First-principles data

formula & symmetry & case & method & electrons' deformation potential [eV] \\
\hline
rhombohedral indium zinc sulfide & - & - & strained cells' levels (r2SCAN, without spin-orbit coupling) & 4.7 \\
Cu2AlBS4 & I-4 & - & strained cells' levels (r2SCAN, without spin-orbit coupling) & 2.6 \\
aluminum monoxycarbide & R-3m & - & strained cells' levels (r2SCAN, without spin-orbit coupling) & 4.1 \\
BiZrO4 & P-1 & - & strained cells' levels (r2SCAN, without spin-orbit coupling) & 2.2 \\
ordered ZnSe0.2S0.8 & I-4 & temperature: 900, bands: hse06, carriers: electrons, doping: 19 & strained cells' levels (r2SCAN, without spin-orbit coupling) & 6.5 \\
Zn2GaO2N & Cmc21 & temperature: 600, bands: hse06, carriers: electrons, doping: 19 & strained cells' levels (r2SCAN, without spin-orbit coupling) & 4.5 \\
MgSiAsP & Cc & temperature: 600, bands: hse06, carriers: electrons, doping: 19 & strained cells' levels (r2SCAN, without spin-orbit coupling) & 3.2 \\
La3Cu3Sb4 & I-43d & - & strained cells' levels (r2SCAN, without spin-orbit coupling) & 1.6 \\